First-principles data

formula	space group	system	functional	remark	result
reaction Ti(N(CH3)2)2* + H* → Ti(N(CH3)2)* + HN(CH3)2* on Si-terminated C54-TiSi2(111)	-	-	harmonic transition-state theory on r2SCAN+rVV10//rev-vdW-DF2	the same calculation in rev-vdW-DF2 missed its lab check on barriers; the saddle is only one stage's, and another may be higher; DFT didn't follow the whole path	log10(k_f/s⁻¹) at 200 °C, per site at unit coverages 3.0; log10(k_f/s⁻¹) at 300 °C, per site at unit coverages 4.9; log10(k_f/s⁻¹) at 400 °C, per site at unit coverages 6.3; log10 k_b (s⁻¹ per site, unit coverages) at 300 °C 5.4
InAs (space group F-43m) doped with 5.6×10²⁰ cm⁻³ Tl occupying 3.12% of the In sublattice	-	periodically repeated neutral impurities, r2SCAN+rVV10 lattice of the pure host	DFT (r2SCAN)	not checked against measurements	average linear lattice strain if the cell were allowed to relax 0.072 %; solute lattice expansion coefficient (linear strain per solute number density) 1.30 Å^3; calculated E_g(strained) − E_g(unstrained) for the dopant-induced lattice strain alone -0.012 eV
hexagonal Os (osmium)	P6_3/mmc, no. 194	free-standing (0001) nanofilm (thickness 3.02 nm), number of atomic layers: 14, T: 300 K, transport axis: [11-20]	RPBE on rescaled r2SCAN geometries	not checked against measurements	ballistic-limit G/W 48.0 G₀/nm; specific ballistic conductance G_b/A 1.22 ×10¹⁵ S/m²; ballistic conductance per unit area relative to bulk 1.04; conductivity relative to bulk at the same constant relaxation time 0.974
amorphous SiO2 with 4.1×10¹⁴ OH/cm²	-	inhibitor layer of 1,2,4-triazole (bound by triazole + OH* → C2H2N3* + H2O), surface cell area 1.45 nm²	r2SCAN+rVV10	this method missed its lab check on layers' densities and losses; one patch of a glass that a learned potential made; the full layer is unfavourable at 200 °C and 100 Pa; the slab has a lower form; this layer may not form	saturation coverage θ_sat (filled until no sites remain or further molecules gain over 0.7 eV less than the first) 3.4 molecules per nm²
H-terminated GaN(0001)	-	reaction H* + H* → H2(g) (recombinative desorption) at two neighbouring top atoms (In-H and Ga-H), θ_H = 0.75 ML, cell area 1.05 nm²	r2SCAN+rVV10	this method missed its lab check on barriers	barrier height 1.49 eV; reverse barrier from the adsorbed products 0.09 eV; overall energy barrier including desorption (largest rise from any state to a later one) 1.60 eV
a-GeO2	-	reaction Ge-O + H2O → Ge-OH + H-O of one molecule with one Ge-O bond, at one 1.77 Å bond picked for a low transition state and for a low product, with the attacked Ge bonded to 4 O, and the leaving O to 2 Ge at an angle of 114° to the bond, in the product	r2SCAN+rVV10	a learned potential made the glass	partial charge of the attacked germanium from Bader analysis 2.50 e; net atomic charge of the leaving O from Bader analysis -1.23 e; net Bader charge on the reacting molecule's O -1.25 e; q_Bader(transferred H) 0.65 e
CH3C(CH2)O* dissociation into CH3CO* and CH2* on Mo(110)	-	-	harmonic transition-state theory on r2SCAN+rVV10//rev-vdW-DF2	the same calculation in rev-vdW-DF2 missed its lab check on barriers	log₁₀ of the forward rate constant k_f (s⁻¹) at 200 °C 6.1; log₁₀ of the forward rate constant k_f (s⁻¹) at 300 °C 7.3; log₁₀ of the forward rate constant k_f (s⁻¹) at 400 °C 8.2; log10 k_b (s⁻¹ per site, unit coverages) at 300 °C 2.3
thermal ALD of Ir on Ir(111) using Ir(CH2CHCH2)3 and HCOOH	-	doses: 10 Pa for 2 s then 100 Pa for 10 s, with 5 s purges	a mean-field microkinetic model on optB88-vdW//rev-vdW-DF2 (worse than guessing on published processes)	this model missed its lab check; the precursor already loosens a ligand as it lands; the model has no sink for the precursor's carbon, so any that stays limits growth; no growth of Ir, with solid C favoured; that may be false, as this functional puts deposition too far uphill; not yet steady	net Ir deposition per ALD cycle at 100 °C 0.015 atoms/nm²
TiN(111), with a full layer of O in the places of the next N, and H on one O in three	-	O atom (in HO2; bonded to H and O, and to Ti of the surface) of reacted O2 (turned into HO2 (with H from the slab, on Ti)), coverage 1.08 per nm²	r2SCAN ΔSCF on r2SCAN+rVV10 geometries	not checked against measurements; an idealized termination; other products may be lower	O 1s CLS relative to O coordinated to 2 H in an isolated H2O molecule, with the pre-adsorption surface work function added -3.08 eV; O 1s BE shift due to initial-state effects, relative to O with bonds to 2 H in H2O vapor, with the adsorbate-free surface's WF added 2.27 eV; screening contribution to the O 1s binding energy shift with respect to O bound to 2 H in gaseous H2O, with the work function of the adsorbate-free surface added -5.35 eV
the reaction IrH(PF3)4(g) + SiCl4(g) + 3/2 H2(g) → IrSi(s) + 4 PF3(g) + 4 HCl(g)	-	-	ωB97M(2) with measured sublimation enthalpies and rev-vdW-DF2's formation energy of the solid	the same calculation in ωB97M-V missed its lab check	298 K reaction enthalpy 4.70 eV
the gas-phase reaction Zn(NEt2)2 → Zn(NHEt)(NEt2) + C2H4	-	-	transition-state theory on PBE0-D3(BJ)	not checked against measurements	log10 of the high-pressure-limit unimolecular rate constant k∞ in s⁻¹ at 200 °C -14.8; log10 of the high-pressure-limit unimolecular rate constant k∞ in s⁻¹ at 300 °C -9.7; log10 of the high-pressure-limit unimolecular rate constant k∞ in s⁻¹ at 400 °C -6.2
reaction ZrHCl2(g) + e⁻ → ZrHCl⁺(g) + Cl(g) + 2e⁻	-	-	PBE0-D3(BJ)//ωB97X-D3(BJ)	not checked against measurements	E_th (thermochemical, 0 K) 12.34 eV
a-HfO2 surface at a coverage of 6.7 OH/nm²	-	band of the antisymmetric Hf-O stretch of OH bonded to two Hf (one mode per cell), 1.2 nm² surface cell	r2SCAN+rVV10	such values missed their lab check in r2SCAN+rVV10; one small patch, and a learned potential made the glass; less sure, as it couples to atoms that were held	ω_harm 634 1/cm
first-order saddle point on the gas-phase ligand-exchange pathway from MoOCl4 + SiH(CH3)3 to MoH(O)Cl3 + SiCl(CH3)3	-	on the singlet potential energy surface	ωB97X-D3(BJ)	-	Mo-Cl distance (breaking bond) 2.54 Å; Mayer bond order (MBO) of the Mo–Cl bond being broken 0.64; Si-H distance (breaking bond) 1.69 Å; Mayer bond order (MBO) of the Si–H bond being broken 0.33; forming Mo–H bond length 1.76 Å; Mayer bond order (MBO) of the Mo–H bond being formed 0.53
reaction Mo((CH3)3CN)2(N(CH3)2)(NH)* → Mo((CH3)3CN)2(HN(CH3)2)N* on Mo/N-terminated β-Mo2N(001)	-	-	r2SCAN+rVV10//rev-vdW-DF2	the same calculation in rev-vdW-DF2 missed its lab check; the program warned about an electronic state; a much lower path may exist	E_a from the adsorbed reactant 2.18 eV
cubic Si (elemental silicon)	Fd-3m, no. 227	Si-site In impurity at the 90-degree Shockley partial dislocation, Burgers vector 1/6⟨112⟩, line along ⟨110⟩, glide plane (111), core structure: glide set, with the single-period reconstruction, one defect per 15.4 Å of line	DFT (r2SCAN)	-	d_min(In–X) in bulk, X = any neighboring atom, charge state -1 2.51 Å; Löwdin charge of In in the bulk, charge state -1 -0.07 e
EtNH2 adsorbed on bare Cu(111)	-	not dissociated, surface concentration 1.14E14 cm-2	vdW-DF2	-	shortest bond length between an N atom of the adsorbate and an Cu atom of the surface 2.23 Å
gas-phase dissociative ionization e⁻ + GeF4(PMe3) → GeF3(PMe3)⁺ (as loosely held pieces) + F + 2 e⁻	-	-	B2GP-PLYP-D3(BJ)//ωB97X-D3(BJ)	not checked against measurements	E_th (thermochemical, 0 K) 10.47 eV
amorphous InGaZnO4 of low density (5.24 g/cm³)	-	O atom (bonded to 2 In, 1 Ga and 1 Zn; 3.52 Å from the defect) at interstitial H (charge +1; as a hydroxyl; nearest metals Ga at 2.4 Å, Zn at 2.4 Å, In at 3.1 Å, Ga at 3.3 Å and Ga at 3.3 Å)	LAK on r2SCAN geometries	such values missed their lab check; a learned potential made the glass	C_Q(¹⁷O) 2.55 MHz
bare W(110) facet	-	reaction Ti(NMe2)4 → Ti(NMe2)3* + NMe2* (dissociative adsorption), 1.13 nm² supercell	r2SCAN+rVV10	-	net charge of the reacting Ti atom from Bader analysis of the transition state 1.76 e; net charge of the reacting N atom from Bader analysis of the transition state -1.22 e
amorphous In-Ga mixed oxide with a molar In-to-Ga ratio of 3:1	-	In atom (bonded to 5 O; 3.13 Å from the defect) at interstitial H (charge -1; as a hydroxyl; nearest metals In at 2.6 Å, In at 2.7 Å, In at 2.8 Å, In at 2.9 Å and In at 3.1 Å)	DFT (r2SCAN)	such values missed their lab check, which had only other elements; a learned potential made the glass; it may ionize in a larger cell; metals trap two of the electrons, and in HSE06 such forms are almost never as stable as charge +1	C_Q(¹¹⁵In) 74 MHz; η (EFG) 0.80
reaction Ru(dmpd)2(g) + 28 O3(g) → Ru(s) + 14 CO2(g) + 11 H2(g) + 28 O2(g)	-	dmpd: 2,4-dimethylpentadienyl	rev-vdW-DF2	this method missed its lab check, putting depositions too far uphill	ΔE_el for the reaction -90.93 eV; Δ_rG at 200 °C, p_i = 1 bar for every gas -107.95 eV; Δ_rG at 300 °C, p_i = 1 bar for every gas -111.19 eV; Δ_rG at 400 °C, p_i = 1 bar for every gas -114.39 eV
gaseous Sn(GeH3)Cl3	-	-	PBE0-D3(BJ)	-	molecular dipole 4.04 D; energy of the highest occupied molecular orbital -8.60 eV; calculated HOMO–LUMO gap 6.30 eV; ZPVE 70.8 kJ mol⁻¹; entropy at 298 K and standard pressure 414 J/(mol K); harmonic wavenumber of the most intense infrared absorption 753 1/cm
amorphous Ta2O5 with 4.7×10¹⁴ OH/cm²	-	MoF6 adsorbed, supercell area 1.27 nm², p_gas = 10 Pa	transition-state theory on optB88-vdW//r2SCAN+rVV10	not checked against measurements; includes a surface proton's move; one patch of a glass that a learned potential made; the slab has a lower form	log10 θ_eq of the intact molecule at 250 °C, neglecting reactions -0.5
gas-phase dissociation InMe(NH2) → InMe + NH2	-	-	CCSD(T)//ωB97X-D3(BJ)	not checked against measurements	bond dissociation energy at 0 K 1.59 eV
gaseous SiFClBr2⁻	-	doublet, anion of: dibromochlorofluorosilane	ωB97X-D3(BJ)	-	θ_Cl-Si-F 103 °
Pca2₁ Hf0.5Zr0.5O2 with 6.25% La on cation sites, compensated by vacancies on 1.56% of O sites	-	(111) film, -3% biaxial strain, Hf15Zr15La2O63 SQS cell, homogeneous polarization switching via Pbcm with O crossing the cation planes	HSE06 on r2SCAN+rVV10 geometries	-	calculated VBM–CBM gap (at the transition state) 4.9 eV
a-SiCN:H with 39 at.% H (modeled as Si36N22C28H54)	-	reaction Si-H + NH3 → Si-NH2 + H2 of one molecule with one Si-H bond, at one 1.47 Å bond picked as typical, with the attacked Si bonded to 1 H and 3 N, and the leaving H to 1 Si, at the transition state	r2SCAN+rVV10	the glass is a bond-switching model	partial charge of the attacked silicon from Bader analysis 3.04 e; net atomic charge of the leaving H from Bader analysis -0.47 e; net Bader charge on the reacting molecule's N -1.47 e; q_Bader(transferred H) 0.34 e
H interstitial in amorphous In-Ga-Zn-O (In:Ga:Zn = 1:2:1)	-	in charge state +1, bonded as H–O(In)2 with O–In distances 2.12, 2.31 Å, next O 2.31 Å from H	DFT (r2SCAN)	a learned potential made the glass; this method's wavenumbers just missed their lab check	harmonic O-H stretching frequency 3733 1/cm; interatomic distance of the O–H bond 0.967 Å; H Bader charge 0.58 e
cubic NbC (niobium(IV) carbide)	Fm-3m, no. 225	Ru interstitial migration	DFT (r2SCAN)	-	net atomic charge of Ru from Bader analysis, lowest-energy state 0.06 e; μ(Ru) in the lowest-energy state 0.0 Bohr magnetons; relaxation volume Ω_rel of the lowest-energy state 23.5 Å^3; minimum Ru-C distance in the ground state 1.99 Å; minimum Ru-Nb distance in the ground state 2.20 Å
cubic RuAl (ruthenium monoaluminide)	Pm-3m, no. 221	Ru self-interstitial	PBEsol + defect scattering theory	not checked against measurements; may not be converged with the cell's size; a host atom left its site as it relaxed	residual resistivity per atomic percent in the dilute limit 20.4 μΩ cm per at.%
free pair of neutral gallium and tellurium atoms	-	different orbitals for different spins, lowest state found	scalar-relativistic r2SCAN	-	2M_S at R = 1.4 Å 1; 2M_S at R = 1.5 Å 1; 2M_S at R = 1.6 Å 1; 2M_S at R = 1.8 Å 1; 2M_S at R = 2 Å 1; 2M_S at R = 2.2 Å 1